crystal	symmetry	functional	lattice constant a [angstrom]	length of lattice vector b [angstrom]	cell parameter along the c axis [angstrom]	beta [°]
monoclinic GaBr3 (gallium tribromide)	P21/c	r2SCAN	9.031	5.780	11.236	107.86